First-principles data

Co on the Si sublattice at the coincidence-site interface of B20 CoSi(001) and O-terminated α-quartz SiO2(0001), antisite at an Si site, 1.0 Å from the interface plane, 1.54 nm² of interface per antisite, matching 8:7 surface unit cells, rotated 0°, SiO2 at 2.9% and 1.8% strain | DFT (r2SCAN) (remark: not checked against measurements; an idealized interface, with no sites tried inside the SiO2; the partner has distorted; the host has moments that may be an artifact; the interface was relaxed in a higher electronic state) | segregation energy from a substitutional site in bulk CoSi (negative if bound) -0.59 eV
Cl substituting for Si at the B20 CoSi(001)/Ti-terminated TiN(111) coincidence interface, solute on the most compressed Si site, one per 1.15 nm², 6:15 cell match, 0° rotation, TiN strain 1.5% and -2.4% | DFT (r2SCAN) (remark: not checked against measurements; an idealized interface, with no sites tried inside the TiN; may not be fully relaxed; the host has moments that may be an artifact; the interface was relaxed in a higher electronic state) | segregation energy from a substitutional site in bulk CoSi (negative if bound) -0.44 eV